Computed values

r²SCAN gives the (10-10) facet of ordered Sn<sub>0.5</sub>Ge<sub>0.5</sub> (space group P-3m1, no. 164) (3.7 Å film with H-terminated surfaces) a valence band maximum below the vacuum level of 4.62 eV. PBEsol predicts that the (0001) facet of Ag<sub>2</sub>In<sub>3</sub> (space group P-3m1, no. 164) (5.8 Å thick) has an E<sub>surf</sub> of 0.54 J/m². PBE gives the (010) facet of ordered ZrSi<sub>0.5</sub>Ge<sub>0.5</sub> (space group P2<sub>1</sub>/m, no. 11) (3.9 Å thick) an average nearest-neighbor distance of 2.630 Å, a z<sub>max</sub> − z<sub>min</sub> of the slab's atomic positions of 2.269 Å and a closest atom–atom distance of 2.416 Å. PBE predicts that the (001) facet of Ta<sub>2</sub>NbC<sub>3</sub> (space group Immm, no. 71) (4.8 Å thick) has an average nearest-neighbor distance of 2.184 Å, a z<sub>max</sub> − z<sub>min</sub> of the slab's atomic positions of 3.202 Å and a closest atom–atom distance of 2.121 Å. rSCAN predicts that a two-dimensional structure of ordered SnS<sub>0.5</sub>Se<sub>0.5</sub> has an electron affinity of 3.19 eV. r²SCAN gives AuHO<sub>2</sub> (space group Pmn2<sub>1</sub>, no. 31) an electronic DOS in a window of about ±0.4 eV centered on the Fermi energy of 0.376 states/eV per atom. PBE+D3(BJ) gives a two-dimensional structure of Y<sub>2</sub>C<sub>2</sub>IBr (space group Cm, no. 8) (thickness 1 layer) (remark: doubtful) an energy of cleavage of 0.29 J/m². r²SCAN predicts that the (100) surface of orthorhombic OsB2 (space group Pmmn) (7.2 Å film) has an electronic DOS in a window of about ±0.2 eV centered on the Fermi energy of 0.262 states/eV per atom. HSE06@PBE predicts that a sheet of In2PBr (space group Pmn21) (1 layer) has a valence band maximum below the vacuum level of 5.77 eV. PBE gives the (11-20) facet of In<sub>3</sub>Al<sub>2</sub>PAs<sub>4</sub> (space group R3m, no. 160) (8.4 Å thick) an E<sub>surf</sub> of 0.47 J/m². TPSS predicts that the (11-20) surface of CuPt-ordered InGaAs2 (space group R3m) (8.4 Å film) has a valence band maximum below the vacuum level of 4.96 eV. r²SCAN gives the (100) facet of ordered Sn<sub>0.2</sub>Ge<sub>0.8</sub> (space group C2/m, no. 12) (6.1 Å film with H-terminated surfaces) (remark: doubtful: it includes the strain energy of another functional's geometry) a surface formation energy with respect to the bulk and H<sub>2</sub> molecules of 0.365 J/m².